Task: estimate the PET-OMat-S (machine-learned potential) result for zirconium tungstate (space group C2/m).
Answer: shear modulus (Hill average) 23.08 GPa, Young's modulus (Hill average) 60.35 GPa, highest zone-centre vibration of the computed cell 985.8 cm⁻¹, Poisson's ratio (Hill average) 0.307, longitudinal speed of sound in a polycrystal 4.151 km/s and transverse speed of sound in a polycrystal 2.188 km/s

Task: estimate the MS-PBEl result for the (010) surface of Ca2Pd2Bi (space group C2/c) (11.3 Å film) (remark: doubtful: it includes the strain energy of another functional's geometry).
Answer: surface energy 0.73 J/m²